GaN(10-10), with one F on each top Ga and one H on each top N; r2SCAN on r2SCAN+rVV10 geometries; high-frequency dielectric constant along the surface normal at the centre of a thin slab: 5.3
β-Si3N4(0001) with 6.0 Si-H and 6.0 NH per nm²; r2SCAN on r2SCAN+rVV10 geometries; high-frequency dielectric constant along the surface normal at the centre of a thin slab: 4.1
hydroxyl-covered MgO(111) bearing 13.1 bridge-bonded OH per nm²; r2SCAN on r2SCAN+rVV10 geometries; high-frequency dielectric constant along the surface normal at the centre of a thin slab: 2.9
amorphous indium-gallium oxide with a cation ratio of In:Ga = 1:2; DD-PBE0 (remark: a learned potential made the glass); high-frequency dielectric constant: 3.52
amorphous indium-zinc oxide with a cation ratio of In:Zn = 1:3; DD-PBE0 (remark: a learned potential made the glass); high-frequency dielectric constant: 3.97
amorphous In-Ga-Zn oxide (In:Ga:Zn = 4:2:3); DD-PBE0 (remark: a learned potential made the glass); high-frequency dielectric constant: 3.75
amorphous InGaZnO4 of low density (5.53 g/cm³); r2SCAN meta-GGA (remark: a learned potential made the glass); high-frequency dielectric constant: 3.84; density: 5.53 g/cm³
amorphous indium gallium zinc oxide with In:Ga:Zn = 1:3:2; DD-PBE0 (remark: a learned potential made the glass); high-frequency dielectric constant: 3.40
amorphous indium-gallium oxide with a cation ratio of In:Ga = 3:1; DD-PBE0 (remark: a learned potential made the glass); high-frequency dielectric constant: 3.92
hydroxylated (0001) surface of hexagonal La2O3 with 10.0 OH groups per nm²; r2SCAN on r2SCAN+rVV10 geometries (remark: one of several forms of this termination; the surface is metastable, as it has a lower form); high-frequency dielectric constant along the surface normal at the centre of a thin slab: 4.2
fully H-covered Ge(110) (one terminal H per top Ge); r2SCAN on r2SCAN+rVV10 geometries; high-frequency dielectric constant along the surface normal at the centre of a thin slab: 13.0
Si(100)-(2×1), with one H on each dimer atom; r2SCAN on r2SCAN+rVV10 geometries; high-frequency dielectric constant along the surface normal at the centre of a thin slab: 11.2
fluorine-terminated m-ZrO2(001) with a bridging F density of 7.5 nm⁻²; r2SCAN on r2SCAN+rVV10 geometries; high-frequency dielectric constant along the surface normal at the centre of a thin slab: 4.6
pristine (101) facet of anatase TiO2; r2SCAN on r2SCAN+rVV10 geometries; high-frequency dielectric constant along the surface normal at the centre of a thin slab: 5.3
pristine GaSb(110); r2SCAN on r2SCAN+rVV10 geometries; high-frequency dielectric constant along the surface normal at the centre of a thin slab: 14.8
amorphous In-Ga-Sn-Zn oxide (In:Ga:Sn:Zn = 2:1:1:2); DD-PBE0 (remark: a learned potential made the glass; not checked against measurements); high-frequency dielectric constant: 3.86
Cl-terminated α-cristobalite SiO2(101) (4.9 Cl/nm²); r2SCAN on r2SCAN+rVV10 geometries; high-frequency dielectric constant along the surface normal at the centre of a thin slab: 2.2